DFT results

Formula & Space group & System & Method & Remark & Result \\
\hline
Sc$_3$BiSe$_2$Te$_3$S & - & isolated sheet & GGA-PBE & - & mean nearest-neighbour distance 2.732 Å; thickness between the outermost atoms 6.930 Å; length of lattice vector a 4.022 Å; lattice constant b 7.084 Å; average distance from Te to its 3 nearest neighbors 2.907 Å; average distance from S to its 3 nearest neighbors 2.519 Å \\
RuMnP$_2$ & P2$_1$/m, monoclinic & (0 0 1) surface, 6.0 Å thick layer & GGA-PBEsol & doubtful & mean nearest-neighbour distance 2.269 Å; slab thickness between the outermost nuclei 5.239 Å; shortest interatomic distance 2.236 Å \\
Cu2InAlO4 & P-3m1 & (10-10) surface, 13.3 Å film & HSE06 hybrid DFT & - & theoretical E$_g$ (direct) 2.200 eV \\
LuScPt2Bi2 & R3m & Au substituting for Pt (next to 4 Bi, 3 Lu and 1 Sc), 1 in 8 & MACE-MPA-0 (machine-learned potential) & - & substitutional energy 1.24 eV \\
SnMg$_2$S$_3$ & Immm, orthorhombic & (0 1 0) surface, 8.2 Å thick layer & GGA-PBEsol & - & surface formation energy 0.32 J/m² \\
Pt$_3$SSe$_5$ & P31m, trigonal & - & r2SCAN meta-GGA & - & theoretical energy gap 0.00 eV \\
SnCa$_2$ & P6$_3$/mmc, hexagonal & - & r2SCAN meta-GGA & - & average volume per atom 30.0 Å³ per atom \\
In$_2$AlGaO$_6$ & R3 & - & GGA-PBEsol & - & calculated density 6.439 g/cm3; mean nearest-neighbour distance 1.977 Å; length of lattice vector a 5.236 Å; c lattice constant 13.76 Å; average distance from Ga to its 6 nearest neighbors 2.035 Å; average distance from Al to its 6 nearest neighbors 1.949 Å \\